DFT results

gas-phase reaction PtCl2(CO)2 → PtCl(CO)2 + Cl | a collision-limit estimate on CCSD(T)//PBE0-D3(BJ) with Lindemann falloff (remark: not checked against measurements) | log10 of an upper bound on the rate constant in s⁻¹ (300 °C, in 100 Pa of N2): -11.6
gas-phase reaction tmeda → CH3N(CH3)CH2CH2 + N(CH3)2, tmeda: tetramethylethylenediamine | a collision-limit estimate on ωB97M(2)//PBE0-D3(BJ) with Lindemann falloff (remark: not checked against measurements) | log10 of an upper bound on the rate constant in s⁻¹ (300 °C, in 100 Pa of N2): -8.6
the gas-phase reaction Sc(MeCp)3 → Sc(cyclo[C(CH2)CHCHCHCH])(MeCp) + MeCpH, MeCpH: 1-methylcyclopentadiene | transition-state theory on r2SCAN-D4//PBE0-D3(BJ) with Lindemann falloff (remark: the same calculation in ωB97M-V missed its lab check on main-group rates; the saddle lies below the separated products; a bond opens before this saddle, over an unknown barrier) | log10 of an upper bound on the rate constant in s⁻¹ (300 °C, in 100 Pa of N2): -1.6
the gas-phase reaction WOF2 → WF2 + O | a collision-limit estimate on CCSD(T)//PBE0-D3(BJ) with Lindemann falloff (remark: not checked against measurements; spin-orbit coupling is treated only roughly; a ground state's spin is unsure) | log10 of an upper bound on the rate constant in s⁻¹ (300 °C, in 100 Pa of N2): -52.5
gas-phase reaction Al(N(CH3)2)2(CH3) → Al(N(CH3)2)2 + CH3 | a collision-limit estimate on ωB97M-V//PBE0-D3(BJ) with Lindemann falloff (remark: not checked against measurements) | log10 of an upper bound on the rate constant in s⁻¹ (300 °C, in 100 Pa of N2): -15.5
gas-phase reaction Hf(N(CH3)2)4 → Hf(N(CH3)2)3 + N(CH3)2 | a collision-limit estimate on ωB97M(2)//PBE0-D3(BJ) with Lindemann falloff (remark: not checked against measurements) | log10 of an upper bound on the rate constant in s⁻¹ (300 °C, in 100 Pa of N2): -16.6
the gas-phase reaction SiCl3N(C(CH3)(NCH3))(CH3) → SiCl3NC(CH3)(NCH3) + CH3 | a collision-limit estimate on ωB97M-V//PBE0-D3(BJ) with Lindemann falloff (remark: not checked against measurements) | log10 of an upper bound on the rate constant in s⁻¹ (300 °C, in 100 Pa of N2): -13.3
gas-phase reaction MoI3 → MoI2 + I | a collision-limit estimate on ωB97M(2)//PBE0-D3(BJ) with Lindemann falloff (remark: not checked against measurements) | log10 of an upper bound on the rate constant in s⁻¹ (300 °C, in 100 Pa of N2): -10.3
gas-phase reaction Ru(tmm)(CO)3 → Ru(tmm)(CO)2 + CO, tmm: trimethylenemethane | a collision-limit estimate on r2SCAN-D4//PBE0-D3(BJ) with Lindemann falloff (remark: not checked against measurements) | log10 of an upper bound on the rate constant in s⁻¹ (300 °C, in 100 Pa of N2): 0.2
gas-phase reaction Ir(MeCp)(cod) → Ir(MeCp) + cod, cod: 1,5-cyclooctadiene | a collision-limit estimate on r2SCAN-D4//PBE0-D3(BJ) with Lindemann falloff (remark: not checked against measurements; the products need a change of spin) | log10 of an upper bound on the rate constant in s⁻¹ (300 °C, in 100 Pa of N2): -23.2
gas-phase reaction Sc(N(CH3)2)3 → ScH(N(CH3)2)2 + CH3NCH2 | transition-state theory on ωB97M-V//PBE0-D3(BJ) with Lindemann falloff (remark: this method missed its lab check on main-group rates; the saddle lies below the separated products) | log10 of an upper bound on the rate constant in s⁻¹ (300 °C, in 100 Pa of N2): 2.0
gas-phase reaction Al(Me-amd)Cl2 → Al(Me-amd)Cl + Cl, Me-amd: N,N'-dimethylacetamidinate | a collision-limit estimate on ωB97M-V//PBE0-D3(BJ) with Lindemann falloff (remark: not checked against measurements) | log10 of an upper bound on the rate constant in s⁻¹ (300 °C, in 100 Pa of N2): -31.1
gas-phase reaction Al(N(CH3)2)I2 → Al(N(CH3)2)I + I | a collision-limit estimate on PBE0-D3(BJ) with Lindemann falloff (remark: not checked against measurements) | log10 of an upper bound on the rate constant in s⁻¹ (300 °C, in 100 Pa of N2): -13.2
gas-phase reaction Al(iPr-amd)(C2H5)2 → Al(CH3CH(CH3)NC(CH3)NCHCH3)(C2H5)2 + CH3, iPr-amd: N,N'-diisopropylacetamidinate | a collision-limit estimate on PBE0-D3(BJ) with Lindemann falloff (remark: not checked against measurements) | log10 of an upper bound on the rate constant in s⁻¹ (300 °C, in 100 Pa of N2): -8.3
gas-phase reaction SiBr4 → SiBr3 + Br | a collision-limit estimate on PBE0-D3(BJ) with Lindemann falloff (remark: not checked against measurements) | log10 of an upper bound on the rate constant in s⁻¹ (300 °C, in 100 Pa of N2): -16.0
gas-phase reaction TiCpCl3 → TiCpCl2 + Cl | a collision-limit estimate on PBE0-D3(BJ) with Lindemann falloff (remark: not checked against measurements) | log10 of an upper bound on the rate constant in s⁻¹ (300 °C, in 100 Pa of N2): -14.6
gas-phase reaction CH3CH2C(O)CHCHCCH → CHCCHCHCO + C2H5 | a collision-limit estimate on ωB97M-V//PBE0-D3(BJ) with Lindemann falloff (remark: not checked against measurements) | log10 of an upper bound on the rate constant in s⁻¹ (300 °C, in 100 Pa of N2): -8.0
the gas-phase reaction SiBr3CH3 → SiBr3 + CH3 | a collision-limit estimate on PBE0-D3(BJ) with Lindemann falloff (remark: not checked against measurements) | log10 of an upper bound on the rate constant in s⁻¹ (300 °C, in 100 Pa of N2): -14.4
gas-phase reaction H2O → OH + H | a collision-limit estimate on CCSD(T)//PBE0-D3(BJ) with Lindemann falloff (remark: not checked against measurements) | log10 of an upper bound on the rate constant in s⁻¹ (300 °C, in 100 Pa of N2): -36.3
gas-phase reaction Al(C2H5)2(EtCp) → Al(C2H5)(EtCp) + C2H5 | a collision-limit estimate on CCSD(T)//PBE0-D3(BJ) with Lindemann falloff (remark: not checked against measurements) | log10 of an upper bound on the rate constant in s⁻¹ (300 °C, in 100 Pa of N2): -7.0
gas-phase reaction Al(C2H5)3 → Al(C2H5)2(CH2) + CH3 | a collision-limit estimate on ωB97M-V//PBE0-D3(BJ) with Lindemann falloff (remark: not checked against measurements) | log10 of an upper bound on the rate constant in s⁻¹ (300 °C, in 100 Pa of N2): -12.2
gas-phase reaction Co(iPr-amd)2 → Co(iPr-amd)(CH3) + CH3CH(CH3)NCNCH(CH3)CH3, iPr-amd: N,N'-diisopropylacetamidinate | transition-state theory on PBE0-D3(BJ) with Lindemann falloff (remark: the same calculation in ωB97M-V missed its lab check on main-group rates; the saddle lies below the separated products; a bond opens before this saddle, over an unknown barrier) | log10 of an upper bound on the rate constant in s⁻¹ (300 °C, in 100 Pa of N2): -7.7
the gas-phase reaction CH3CH2OH → CH2OH + CH3 | a collision-limit estimate on r2SCAN-D4//PBE0-D3(BJ) with Lindemann falloff (remark: not checked against measurements) | log10 of an upper bound on the rate constant in s⁻¹ (300 °C, in 100 Pa of N2): -12.1
gas-phase reaction Mo((CH3)3CN)2Cl2 → Mo((CH3)3CN)2Cl + Cl | a collision-limit estimate on PBE0-D3(BJ) with Lindemann falloff (remark: not checked against measurements) | log10 of an upper bound on the rate constant in s⁻¹ (300 °C, in 100 Pa of N2): -19.6
the gas-phase reaction CH3NC(CH3)NCH2 → CH3CNCH3 + CH2N | a collision-limit estimate on ωB97M-V//PBE0-D3(BJ) with Lindemann falloff (remark: not checked against measurements) | log10 of an upper bound on the rate constant in s⁻¹ (300 °C, in 100 Pa of N2): -9.1
gas-phase reaction cyclo[C(CH2CH3)CH2CH2CHCHCH] → cyclo[C(CH2CH3)CH2CHCHCHCH] + H | a collision-limit estimate on PBE0-D3(BJ) with Lindemann falloff (remark: not checked against measurements) | log10 of an upper bound on the rate constant in s⁻¹ (300 °C, in 100 Pa of N2): -10.2
gas-phase reaction SiF3N(CH3)2 → SiF3N(CH2)(CH3) + H | a collision-limit estimate on CCSD(T)//PBE0-D3(BJ) with Lindemann falloff (remark: not checked against measurements) | log10 of an upper bound on the rate constant in s⁻¹ (300 °C, in 100 Pa of N2): -18.3
the gas-phase reaction AlH(CH3)Br → AlHBr + CH3 | a collision-limit estimate on CCSD(T)//PBE0-D3(BJ) with Lindemann falloff (remark: not checked against measurements) | log10 of an upper bound on the rate constant in s⁻¹ (300 °C, in 100 Pa of N2): -14.1
the gas-phase reaction Co(tmeda)Cl2 → CoCl2 + tmeda, tmeda: tetramethylethylenediamine | a collision-limit estimate on CCSD(T)//PBE0-D3(BJ) with Lindemann falloff (remark: not checked against measurements) | log10 of an upper bound on the rate constant in s⁻¹ (300 °C, in 100 Pa of N2): -3.5
gas-phase reaction Al(CH3CH(CH2)CH3)2(hfac) → Al(CH3CH(CH2)CH3)2 + hfac, hfac: hexafluoroacetylacetonate | a collision-limit estimate on ωB97M(2)//PBE0-D3(BJ) with Lindemann falloff (remark: not checked against measurements) | log10 of an upper bound on the rate constant in s⁻¹ (300 °C, in 100 Pa of N2): -31.6
gas-phase reaction NiCp2 → NiCp + Cp | a collision-limit estimate on ωB97M(2)//PBE0-D3(BJ) with Lindemann falloff (remark: not checked against measurements) | log10 of an upper bound on the rate constant in s⁻¹ (300 °C, in 100 Pa of N2): -12.8
the gas-phase reaction CH3N(CH3)CH2C(CH3)O → CH3C(CH2)O + N(CH3)2 | a collision-limit estimate on r2SCAN-D4//PBE0-D3(BJ) with Lindemann falloff (remark: not checked against measurements) | log10 of an upper bound on the rate constant in s⁻¹ (300 °C, in 100 Pa of N2): -3.5